Relaxed structures from a DFT study of (CH3)2NNH2 adsorbed on Ru(0001) precovered with 1.3 PhEt per nm²

They can include metastable forms and reference structures, such as a clean host or a free molecule. Learned potentials proposed many of the starting structures, and made any amorphous part.

A slab (C18H28N2Ru100), relaxed in rev-vdW-DF2 with the first 50 atoms held:
148
Lattice="13.5531 0 0 -6.7765 11.7373 0 0 0 25" pbc="T T F"
Ru 0 1.565 6
Ru 2.711 1.565 6
Ru 5.421 1.565 6
Ru 8.132 1.565 6
Ru 10.842 1.565 6
Ru -1.355 3.912 6
Ru 1.355 3.912 6
Ru 4.066 3.912 6
Ru 6.777 3.912 6
Ru 9.487 3.912 6
Ru -2.711 6.26 6
Ru 0 6.26 6
Ru 2.711 6.26 6
Ru 5.421 6.26 6
Ru 8.132 6.26 6
Ru -4.066 8.607 6
Ru -1.355 8.607 6
Ru 1.355 8.607 6
Ru 4.066 8.607 6
Ru 6.776 8.607 6
Ru -5.421 10.955 6
Ru -2.711 10.955 6
Ru 0 10.955 6
Ru 2.711 10.955 6
Ru 5.421 10.955 6
Ru 1.355 0.782 8.138
Ru 4.066 0.782 8.138
Ru 6.777 0.782 8.138
Ru 9.487 0.782 8.138
Ru 12.198 0.782 8.138
Ru 0 3.13 8.138
Ru 2.711 3.13 8.138
Ru 5.421 3.13 8.138
Ru 8.132 3.13 8.138
Ru 10.843 3.13 8.138
Ru -1.355 5.477 8.138
Ru 1.355 5.477 8.138
Ru 4.066 5.477 8.138
Ru 6.777 5.477 8.138
Ru 9.487 5.477 8.138
Ru -2.711 7.825 8.138
Ru 0 7.825 8.138
Ru 2.711 7.825 8.138
Ru 5.421 7.825 8.138
Ru 8.132 7.825 8.138
Ru -4.066 10.172 8.138
Ru -1.355 10.172 8.138
Ru 1.355 10.172 8.138
Ru 4.066 10.172 8.138
Ru 6.777 10.172 8.138
Ru 9.481 3.913 10.247
Ru -5.422 10.96 10.246
Ru 0.001 1.568 10.269
Ru 2.707 1.558 10.279
Ru 5.423 1.562 10.274
Ru 8.134 1.57 10.282
Ru 10.835 1.567 10.292
Ru -1.353 3.92 10.268
Ru 1.352 3.907 10.274
Ru 4.053 3.911 10.275
Ru 6.784 3.91 10.277
Ru -2.702 6.259 10.275
Ru 0.006 6.257 10.28
Ru 2.715 6.265 10.264
Ru 5.421 6.262 10.277
Ru 8.136 6.253 10.289
Ru -4.07 8.609 10.261
Ru -1.36 8.611 10.261
Ru 1.365 8.606 10.271
Ru 4.062 8.613 10.276
Ru 6.78 8.602 10.271
Ru -2.718 10.963 10.271
Ru 0.002 10.957 10.28
Ru 2.713 10.954 10.283
Ru 5.425 10.956 10.283
Ru 6.746 0.74 12.334
Ru 12.195 0.783 12.329
Ru 2.72 3.147 12.328
Ru 5.375 3.119 12.328
Ru 0.017 3.156 12.322
Ru 4.103 5.445 12.309
Ru -1.322 5.505 12.341
Ru 6.734 5.503 12.345
Ru -2.677 7.836 12.32
Ru 5.422 7.81 12.317
Ru 8.115 7.808 12.336
Ru -0.062 7.858 12.306
Ru -1.315 10.155 12.327
Ru 1.348 10.187 12.335
Ru 4.045 10.183 12.333
Ru 9.493 0.731 12.364
Ru 4.103 0.797 12.352
Ru 10.872 3.122 12.36
Ru 1.371 5.49 12.386
Ru 9.497 5.504 12.367
Ru 2.723 7.816 12.404
Ru -4.03 10.157 12.367
Ru 6.759 10.152 12.371
Ru 1.335 0.836 12.453
Ru 8.07 3.104 12.454
C 9.399 2.385 14.391
C -4.047 11.615 14.399
C 0.282 0.115 14.493
C 10.648 3.118 14.492
C 8.118 4.476 14.469
C 10.6 4.555 14.489
C 9.345 5.255 14.509
N 1.505 6.115 14.486
C -5.472 9.586 14.479
C -4.157 10.176 14.505
C 6.902 10.406 14.515
C 1.575 0.749 14.592
C 8.117 3.037 14.601
N 2.435 7.261 14.622
H 3.709 0.311 14.67
H 9.441 1.314 14.665
H 5.25 3.253 14.733
H 7.196 5.009 14.745
H 4.06 5.907 14.739
H 0.55 6.46 14.671
H 12.956 0.694 14.802
H 0.142 3.25 14.803
H -2.052 5.106 14.788
H 7.982 8.53 14.767
H 6.901 1.301 14.946
H 2.587 2.616 14.906
H 11.509 2.618 14.937
H 9.309 6.256 14.946
H -3.32 9.605 14.913
H 5.982 9.996 14.939
H 0.88 8.65 14.967
H 1.739 5.394 15.185
C 3.648 6.766 15.299
H 4.4 7.566 15.292
C 1.819 1.999 15.423
C 7.09 2.283 15.428
C 1.812 8.317 15.45
H 2.502 9.171 15.478
C 0.6 2.854 15.734
C 5.767 2.991 15.681
H 5.085 2.339 16.247
H -0.167 2.295 16.291
H 5.902 3.923 16.254
H 3.41 6.466 16.34
H 2.28 1.678 16.378
H 7.562 2.055 16.405
H 0.883 3.716 16.36
H 1.617 7.943 16.474

A slab (C18H28N2Ru100), relaxed in rev-vdW-DF2 with the first 50 atoms held:
148
Lattice="13.5531 0 0 -6.7765 11.7373 0 0 0 25" pbc="T T F"
Ru 0 1.565 6
Ru 2.711 1.565 6
Ru 5.421 1.565 6
Ru 8.132 1.565 6
Ru 10.842 1.565 6
Ru -1.355 3.912 6
Ru 1.355 3.912 6
Ru 4.066 3.912 6
Ru 6.777 3.912 6
Ru 9.487 3.912 6
Ru -2.711 6.26 6
Ru 0 6.26 6
Ru 2.711 6.26 6
Ru 5.421 6.26 6
Ru 8.132 6.26 6
Ru -4.066 8.607 6
Ru -1.355 8.607 6
Ru 1.355 8.607 6
Ru 4.066 8.607 6
Ru 6.776 8.607 6
Ru -5.421 10.955 6
Ru -2.711 10.955 6
Ru 0 10.955 6
Ru 2.711 10.955 6
Ru 5.421 10.955 6
Ru 1.355 0.782 8.138
Ru 4.066 0.782 8.138
Ru 6.777 0.782 8.138
Ru 9.487 0.782 8.138
Ru 12.198 0.782 8.138
Ru 0 3.13 8.138
Ru 2.711 3.13 8.138
Ru 5.421 3.13 8.138
Ru 8.132 3.13 8.138
Ru 10.843 3.13 8.138
Ru -1.355 5.477 8.138
Ru 1.355 5.477 8.138
Ru 4.066 5.477 8.138
Ru 6.777 5.477 8.138
Ru 9.487 5.477 8.138
Ru -2.711 7.825 8.138
Ru 0 7.825 8.138
Ru 2.711 7.825 8.138
Ru 5.421 7.825 8.138
Ru 8.132 7.825 8.138
Ru -4.066 10.172 8.138
Ru -1.355 10.172 8.138
Ru 1.355 10.172 8.138
Ru 4.066 10.172 8.138
Ru 6.777 10.172 8.138
Ru 9.484 3.914 10.246
Ru -5.421 10.956 10.242
Ru -0.004 1.572 10.266
Ru 2.713 1.561 10.274
Ru 5.423 1.562 10.275
Ru 8.134 1.568 10.278
Ru 10.835 1.569 10.291
Ru -1.35 3.918 10.27
Ru 1.347 3.909 10.272
Ru 4.059 3.911 10.27
Ru 6.783 3.913 10.277
Ru -2.704 6.258 10.278
Ru 0.004 6.257 10.281
Ru 2.712 6.264 10.268
Ru 5.421 6.264 10.276
Ru 8.136 6.258 10.289
Ru -4.07 8.612 10.265
Ru -1.362 8.613 10.265
Ru 1.364 8.608 10.269
Ru 4.06 8.613 10.278
Ru 6.783 8.61 10.279
Ru -2.719 10.957 10.275
Ru -0.001 10.955 10.282
Ru 2.712 10.953 10.283
Ru 5.417 10.958 10.278
Ru 6.749 0.742 12.332
Ru 12.185 0.783 12.332
Ru 0.023 3.146 12.327
Ru 2.718 3.147 12.325
Ru 5.369 3.126 12.329
Ru 4.115 5.447 12.309
Ru -1.317 5.497 12.345
Ru -2.673 7.827 12.319
Ru -0.048 7.848 12.305
Ru 5.418 7.802 12.319
Ru 8.121 7.819 12.344
Ru -1.317 10.16 12.327
Ru 1.351 10.193 12.333
Ru 4.037 10.179 12.334
Ru 9.492 0.728 12.36
Ru 1.356 0.816 12.365
Ru 4.104 0.805 12.352
Ru 8.085 3.101 12.415
Ru 10.875 3.121 12.368
Ru 1.363 5.485 12.389
Ru 6.732 5.506 12.353
Ru 9.496 5.508 12.369
Ru 2.71 7.818 12.409
Ru -4.021 10.147 12.421
Ru 6.746 10.158 12.371
C 9.381 2.415 14.428
C 8.149 4.548 14.435
C -5.316 9.457 14.434
C -4.106 11.601 14.434
C 1.421 0.595 14.505
C 10.646 3.12 14.51
C 10.631 4.557 14.485
C 9.393 5.291 14.51
N 1.841 5.907 14.493
C 6.966 10.149 14.516
C -6.589 11.586 14.482
C 8.113 3.105 14.554
N 2.339 7.295 14.628
C -4.052 10.159 14.558
H 3.584 0.417 14.712
H 9.389 1.347 14.707
H 7.229 5.087 14.716
H 2.632 5.264 14.658
H 0.334 7.981 14.704
H 8.233 8.392 14.722
H 12.818 0.364 14.778
H -2.006 5.088 14.775
H 1.427 1.601 14.931
H 11.509 2.607 14.942
H 6.106 9.622 14.936
H 6.902 1.384 14.977
H 6.021 2.917 14.997
H 9.382 6.288 14.958
H 4.332 6.71 15.009
H -2.814 8.46 14.996
H -1.962 10.005 15.008
H 1.112 5.726 15.202
C 6.977 2.443 15.297
C 1.274 8.086 15.276
H 1.568 9.143 15.26
C -2.911 9.519 15.312
C 3.546 7.318 15.483
H 3.895 8.358 15.533
H 1.122 7.74 16.319
H 3.311 6.945 16.498
C 7.154 2.522 16.819
C -3.091 9.609 16.833
H 8.085 2.026 17.134
H 7.2 3.569 17.158
H -4.018 9.108 17.152
H -3.146 10.658 17.16
H 6.315 2.032 17.337
H -2.249 9.132 17.358

A slab (C18H28N2Ru100), relaxed in rev-vdW-DF2 with the first 50 atoms held:
148
Lattice="13.5531 0 0 -6.7765 11.7373 0 0 0 25" pbc="T T F"
Ru 0 1.565 6
Ru 2.711 1.565 6
Ru 5.421 1.565 6
Ru 8.132 1.565 6
Ru 10.842 1.565 6
Ru -1.355 3.912 6
Ru 1.355 3.912 6
Ru 4.066 3.912 6
Ru 6.777 3.912 6
Ru 9.487 3.912 6
Ru -2.711 6.26 6
Ru 0 6.26 6
Ru 2.711 6.26 6
Ru 5.421 6.26 6
Ru 8.132 6.26 6
Ru -4.066 8.607 6
Ru -1.355 8.607 6
Ru 1.355 8.607 6
Ru 4.066 8.607 6
Ru 6.776 8.607 6
Ru -5.421 10.955 6
Ru -2.711 10.955 6
Ru 0 10.955 6
Ru 2.711 10.955 6
Ru 5.421 10.955 6
Ru 1.355 0.782 8.138
Ru 4.066 0.782 8.138
Ru 6.777 0.782 8.138
Ru 9.487 0.782 8.138
Ru 12.198 0.782 8.138
Ru 0 3.13 8.138
Ru 2.711 3.13 8.138
Ru 5.421 3.13 8.138
Ru 8.132 3.13 8.138
Ru 10.843 3.13 8.138
Ru -1.355 5.477 8.138
Ru 1.355 5.477 8.138
Ru 4.066 5.477 8.138
Ru 6.777 5.477 8.138
Ru 9.487 5.477 8.138
Ru -2.711 7.825 8.138
Ru 0 7.825 8.138
Ru 2.711 7.825 8.138
Ru 5.421 7.825 8.138
Ru 8.132 7.825 8.138
Ru -4.066 10.172 8.138
Ru -1.355 10.172 8.138
Ru 1.355 10.172 8.138
Ru 4.066 10.172 8.138
Ru 6.777 10.172 8.138
Ru 8.129 1.566 10.246
Ru -5.423 10.959 10.243
Ru 0.001 1.561 10.287
Ru 2.707 1.556 10.284
Ru 5.424 1.564 10.286
Ru 10.837 1.568 10.291
Ru -1.357 3.913 10.28
Ru 1.349 3.904 10.27
Ru 4.059 3.91 10.283
Ru 6.779 3.905 10.277
Ru 9.486 3.908 10.278
Ru -2.709 6.26 10.283
Ru 0.002 6.256 10.268
Ru 2.714 6.264 10.264
Ru 5.421 6.264 10.273
Ru 8.134 6.258 10.274
Ru -4.074 8.607 10.269
Ru -1.361 8.61 10.262
Ru 1.366 8.601 10.285
Ru 4.06 8.609 10.28
Ru 6.778 8.602 10.269
Ru 0.005 10.949 10.273
Ru 2.71 10.947 10.269
Ru -2.717 10.959 10.262
Ru 5.418 10.954 10.27
Ru 4.064 0.794 12.348
Ru 12.192 0.792 12.335
Ru 2.732 3.149 12.327
Ru -0.025 3.157 12.331
Ru -1.377 5.485 12.337
Ru 4.111 5.451 12.312
Ru 6.76 5.521 12.328
Ru 9.508 5.526 12.331
Ru -2.68 7.806 12.331
Ru 5.416 7.819 12.323
Ru 8.126 7.777 12.343
Ru -0.059 7.861 12.309
Ru -1.34 10.138 12.317
Ru 1.359 10.131 12.338
Ru 4.064 10.146 12.327
Ru 6.752 0.76 12.361
Ru 9.511 0.761 12.372
Ru 5.375 3.155 12.354
Ru 8.137 3.187 12.421
Ru 10.883 3.159 12.358
Ru 1.365 5.487 12.375
Ru 2.72 7.811 12.416
Ru -4.035 10.151 12.362
Ru 6.755 10.155 12.362
Ru 1.343 0.84 12.459
C 6.891 2.4 14.427
C 9.353 2.458 14.438
C -4.091 11.733 14.403
C 0.233 0.079 14.477
C 8.172 0.277 14.479
C 6.9 0.952 14.501
C 9.409 1.009 14.511
N 1.49 6.043 14.479
C -5.382 9.616 14.475
C -4.11 10.284 14.501
C 6.941 10.363 14.5
C 1.484 0.79 14.607
C 8.105 3.18 14.56
H 3.632 0.491 14.687
H 5.95 2.907 14.704
H 10.268 3.007 14.723
H 4.051 5.841 14.736
H 0.533 6.366 14.689
N 2.416 7.188 14.651
H 12.872 0.613 14.77
H -0.13 3.186 14.789
H 8.139 8.555 14.76
H 1.414 10.959 14.774
H 10.293 0.539 14.949
H 2.379 2.707 14.95
H -3.241 9.765 14.911
H 6.052 9.897 14.932
H 6.044 0.441 14.95
H 7.185 5.077 14.963
H 8.951 5.1 15.015
H 0.858 8.557 15.024
H 1.74 5.294 15.142
C 8.067 4.496 15.3
C 3.632 6.683 15.316
H 4.378 7.487 15.33
C 1.63 2.05 15.444
C 1.782 8.208 15.51
H 2.48 9.052 15.591
C 0.353 2.83 15.723
H -0.389 2.226 16.269
H 0.565 3.715 16.345
H 3.396 6.353 16.349
H 2.08 1.75 16.412
H 1.569 7.795 16.515
C 8.024 4.304 16.822
H 7.133 3.732 17.123
H 8.911 3.754 17.174
H 7.999 5.275 17.339

A slab (C18H28N2Ru100), relaxed in rev-vdW-DF2 with the first 50 atoms held:
148
Lattice="13.5531 0 0 -6.7765 11.7373 0 0 0 25" pbc="T T F"
Ru 0 1.565 6
Ru 2.711 1.565 6
Ru 5.421 1.565 6
Ru 8.132 1.565 6
Ru 10.842 1.565 6
Ru -1.355 3.912 6
Ru 1.355 3.912 6
Ru 4.066 3.912 6
Ru 6.777 3.912 6
Ru 9.487 3.912 6
Ru -2.711 6.26 6
Ru 0 6.26 6
Ru 2.711 6.26 6
Ru 5.421 6.26 6
Ru 8.132 6.26 6
Ru -4.066 8.607 6
Ru -1.355 8.607 6
Ru 1.355 8.607 6
Ru 4.066 8.607 6
Ru 6.776 8.607 6
Ru -5.421 10.955 6
Ru -2.711 10.955 6
Ru 0 10.955 6
Ru 2.711 10.955 6
Ru 5.421 10.955 6
Ru 1.355 0.782 8.138
Ru 4.066 0.782 8.138
Ru 6.777 0.782 8.138
Ru 9.487 0.782 8.138
Ru 12.198 0.782 8.138
Ru 0 3.13 8.138
Ru 2.711 3.13 8.138
Ru 5.421 3.13 8.138
Ru 8.132 3.13 8.138
Ru 10.843 3.13 8.138
Ru -1.355 5.477 8.138
Ru 1.355 5.477 8.138
Ru 4.066 5.477 8.138
Ru 6.777 5.477 8.138
Ru 9.487 5.477 8.138
Ru -2.711 7.825 8.138
Ru 0 7.825 8.138
Ru 2.711 7.825 8.138
Ru 5.421 7.825 8.138
Ru 8.132 7.825 8.138
Ru -4.066 10.172 8.138
Ru -1.355 10.172 8.138
Ru 1.355 10.172 8.138
Ru 4.066 10.172 8.138
Ru 6.777 10.172 8.138
Ru 10.841 1.566 10.242
Ru 0 1.569 10.275
Ru 2.714 1.563 10.278
Ru 5.421 1.563 10.284
Ru 8.136 1.567 10.283
Ru -1.352 3.908 10.272
Ru 1.36 3.913 10.275
Ru 4.073 3.917 10.284
Ru 6.773 3.913 10.278
Ru 9.484 3.908 10.281
Ru -2.713 6.261 10.262
Ru 0 6.268 10.273
Ru 2.716 6.253 10.265
Ru 5.412 6.254 10.269
Ru 8.133 6.266 10.276
Ru -4.057 8.614 10.259
Ru -1.359 8.608 10.266
Ru 1.354 8.611 10.287
Ru 4.06 8.608 10.282
Ru 6.786 8.61 10.275
Ru -2.714 10.949 10.267
Ru -5.417 10.957 10.262
Ru 0 10.953 10.274
Ru 2.713 10.955 10.276
Ru 5.414 10.955 10.281
Ru 1.367 0.798 12.317
Ru 4.072 0.818 12.324
Ru 6.761 0.793 12.322
Ru 2.707 3.102 12.324
Ru 5.436 3.115 12.34
Ru 0.054 3.154 12.346
Ru -1.339 5.479 12.315
Ru 1.298 5.469 12.311
Ru 6.803 5.48 12.328
Ru 9.464 5.482 12.316
Ru 0.014 7.805 12.323
Ru 8.111 7.814 12.324
Ru 5.477 7.864 12.304
Ru 1.354 10.159 12.321
Ru 6.774 10.154 12.316
Ru 9.453 0.758 12.411
Ru 12.225 0.769 12.366
Ru 8.08 3.161 12.361
Ru 10.844 3.164 12.366
Ru 4.06 5.476 12.399
Ru -2.7 7.764 12.437
Ru 2.717 7.806 12.393
Ru 4.075 10.136 12.355
Ru -4.109 10.216 12.467
Ru -1.318 10.19 12.454
C 10.74 0.134 14.448
C 9.538 2.282 14.428
C 12.014 0.819 14.512
C 12.019 2.258 14.477
C 10.789 3.005 14.511
N 3.209 7.355 14.495
C -3.447 8.085 14.521
C -2.017 8.088 14.533
C -4.181 9.35 14.528
C -1.294 9.357 14.535
C -2.018 10.592 14.54
C 9.481 0.839 14.551
N 3.741 5.975 14.614
C -3.487 10.606 14.58
H 8.624 2.836 14.703
H 1.76 5.229 14.73
H 3.985 8.009 14.681
H 3.96 10.808 14.736
H -0.608 2.776 14.761
H 12.868 0.294 14.945
H 7.383 0.682 14.946
H 10.79 4.016 14.926
H -3.97 7.203 14.899
H -1.496 7.21 14.92
H -5.203 9.322 14.922
H -0.276 9.351 14.933
H -1.519 11.477 14.943
H 3.103 0.974 15.009
H 5.721 6.626 14.959
H 1.478 10.877 14.976
H 1.582 0.082 15.073
H 2.47 7.503 15.201
C 2.653 0.019 15.338
C 8.325 0.203 15.283
H 3.041 4.107 15.259
C 2.714 5.155 15.283
C 4.97 5.979 15.438
H 5.364 4.954 15.452
H 2.576 5.494 16.33
H 4.747 6.322 16.466
C 8.454 0.31 16.808
C -3.964 11.595 16.856
H 8.492 1.364 17.126
H -2.9 11.553 17.138
H -4.441 10.667 17.206
H 2.598 11.557 17.162
H 0.821 11.572 17.31
H 2.354 0.702 17.391
